{"formula": "tetragonal SnCSi6", "sg": "#111", "xc": "PET-OMAD-S (machine-learned potential)", "bulk modulus K [GPa]": 95}